Crystal & System & Method & Remark & Result \\
\hline
N_O defect near the interface between amorphous Al2O3 and the amorphous InGaZnO4 beneath it & 5.2 Å from interface 2 in a-Al2O3, coordinated by 3 Al & DFT-HSE06 & one site in one model; a metastable level; includes a wider rearrangement of the stack; not converged with the cell's size; an unsure charge correction; this method missed its lab check; includes rebonding & energy of the vertical +2 → +3 charge transition level measured from the valence band edge of amorphous InGaZnO4 0.00 eV; relaxation energy after the vertical transition from charge +2 to +3 1.80 eV; mass-weighted distortion ΔQ (+3/+2) 20.3 amu^½ Å \\
In_Si defect near the interface between amorphous SiO2 and the amorphous InGaZnO4 beneath it & 0.9 Å from interface 2 in a-SiO2, coordinated by 4 O & DFT-HSE06 & one site in one model; includes a wider rearrangement of the stack; this method missed its lab check; includes rebonding & energy of the vertical 0 → -1 charge transition level measured from the valence band edge of amorphous InGaZnO4 3.09 eV; relaxation energy after the vertical transition from charge 0 to -1 2.29 eV; mass-weighted distortion ΔQ (0/-1) 22.7 amu^½ Å \\